compound  space group  system  method  remark  result
m-zirconia  -  N-F pair (N<sub>O</sub>–F<sub>i</sub>), charge -1, spin 1/2, on the O site with 3 Zr at a mean 2.09 Å, about C1 symmetry, nucleus: Zr with 7 O at 2.05 to 2.29 Å, 4.4 Å from the atom with the most spin  r²SCAN on HSE06 geometries  this charge is never the stable one; the isotropic part is numerically unsure by about 3 MHz; the isotropic part lacks core polarization; in a test radical the isotropic part was over 25% off the all-electron value  isotropic ⁹¹Zr hyperfine coupling a -5.41 MHz
ZrSiO4  I41/amd  N on O's site, charge +3, spin 1, about C1 symmetry, nucleus: Si with 4 O at 1.58 to 1.77 Å, 2.41 Å from the atom with the most spin  HSE06  this charge is never the stable one; a lower, rearranged state exists  net spin on the atom (in its Voronoi cell) 0.019 electrons; net s spin on the atom (in its PAW sphere) 0.005 electrons; net p spin on the atom (in its PAW sphere) 0.008 electrons; net d spin on the atom (in its PAW sphere) 0.005 electrons